Computed values

Within r2SCAN+D3(BJ), a sheet of BiSBr [P21/m] (3 layers) is found to have a mean electron effective mass of 0.27 m_e.
Within PET-OMAD-S (machine-learned potential), Hf4NbC2N3 [I4mm] (remark: without LO-TO splitting) is found to have a highest zone-center phonon frequency of 657 cm-1.
Within DFT-r2SCAN, the (010) facet of monoclinic MnOF$_2$ [P2$_1$/c] (7.4 Å slab) is found to have an electron affinity of 5.9 eV.
tetragonal RuLaGe [P4/nmm] was studied in DFT-PBEsol, where its volume equals 21 Å³/atom.
Within DFT-r2SCAN, a neutral Ir vacancy (Vac$_\text{Ir}$) (next to 12 Ir) in cubic Ir$_7$V [Fm$\bar{3}$m] (32-atom supercell) is found to have a density of states within about 0.4 eV of the Fermi level of 0.771 states/eV per atom.
Neutral antisite Pt on the Al sublattice (Pt$_\text{Al}$) in orthorhombic AlPtCa [Pbcm] (24-atom supercell) was studied in BEEF-vdW, where its density of states within about 0.4 eV of the Fermi level equals 0.436 states/eV per atom.
The (100) surface of TiV2WN2 [Imm2] (3.9 Å film) was studied in DFT-PBEsol, where its density of states within about 0.2 eV of the Fermi level equals 0.580 states/eV per atom.
Within rev-vdW-DF2, 1T-palladium diselenide [P$\bar{3}$m1] is found to have a density of states within about 0.4 eV of the Fermi level of 0.393 states/eV per atom.